Calculated properties

[HSE06] vacant O site in low-density amorphous InGaZnO4 (mass density 5.53 g/cm³), sample average, E_F set to the CBM, μ = ½E(O2) (remark: a learned potential made the glass; not checked against measurements): sum of the lowest formation energy and the long-range migration barrier, charge +2 = 3.92 eV